| Formula | Space group | Functional | Result | expt. |
|---|---|---|---|---|
| cesium triborate (CsB3O5) | Fdd2 | DFT-PBE | density 2.97 g/cc; energy above the lowest-energy combination of other phases 27 meV atom⁻¹; atomization energy per atom 6.29 eV/atom | CsB3O5 (P212121): density 3.357 g/cm³ (single crystal) |
| PbBiCu4FeS6 | Pmc2_1 | DFT-r2SCAN | density 6.09 g/cc; energy above the lowest-energy combination of other phases 6 meV atom⁻¹; atomization energy per atom 3.74 eV/atom | density 6.06 g/cm³ (miharaite, calculated from X-ray cell) |
| HfTi2O | Cmmm | DFT-r2SCAN | density 8.31 g/cc; energy above the lowest-energy combination of other phases -49 meV atom⁻¹; atomization energy per atom 6.20 eV/atom; total DOS at the Fermi energy 0.48 per eV per atom | - |
| CaPt6B3 | P-6m2 | DFT-r2SCAN | density 13.24 g/cc; energy above the lowest-energy combination of other phases -22 meV atom⁻¹; atomization energy per atom 6.02 eV/atom; total DOS at the Fermi energy 0.28 per eV per atom | - |